| compound | space group | case | method | remark | result |
|---|---|---|---|---|---|
| Hg4Ti2Hf | I4/mmm | - | DFT (r2SCAN) | - | formation energy per atom -0.1 eV/atom |
| In4Sc6Y2Ba2O3 | I4/mmm | - | DFT (r2SCAN) | - | bulk modulus B_0 51 GPa |
| PdLi2H2 | I4/mmm | - | DFT (r2SCAN) | - | bulk modulus B_0 48 GPa |
| Ga2MgTe4 | I-4 | - | DFT (r2SCAN) | - | shear modulus G 17 GPa; Young's modulus 42 GPa |
| Ni3CoP8 | R-3 | (02-21) slab, spin-restricted | DFT (r2SCAN) | - | WF 5.1 eV |
| BaGeSi5N8 | Cc | - | hybrid DFT (HSE06) | - | formation energy per atom -1.1 eV/atom |
| Cd7Ca8As6Se6 | Pm | (001) slab | r²SCAN+rVV10 | may be polar | surface energy γ 0.6 J/m² |
| AlTa3C | Cmcm | (011) slab | DFT (r2SCAN) | - | WF 4.2 eV |
| Cd2GeTe4 | P-42m | - | r²SCAN+rVV10 | - | mean atomic volume 34 Å3/atom |
| GaMo3Si5 | Pnma | - | DFT (r2SCAN) | - | formation energy per atom -0.4 eV/atom |
| Sn4Pb2Pt2Ir3 | P-3m1 | - | DFT (r2SCAN) | - | D_calc 13.01 g/cm³; energy above the lowest-energy combination of other phases 55 meV per atom; cohesive energy of the solid 4.92 eV/atom; density of states at the Fermi level 0.47 per eV per atom |
| PtK2Sb2 | Cmcm | - | r²SCAN+rVV10 | - | formation energy per atom -0.6 eV/atom |
| Zn3IO6 | R3 | - | DFT (r2SCAN) | - | energy above the lowest-energy combination of other phases 57 meV per atom |
| Ga6PtK | P4/nmm | (201) slab | DFT (r2SCAN) | - | surface energy γ 0.8 J/m² |
| NdBa2N2 | R-3m | - | r²SCAN+rVV10 | - | formation energy per atom -1.0 eV/atom |
| GaTeI | Pnma | - | r²SCAN+rVV10 | - | mean atomic volume 35 Å3/atom |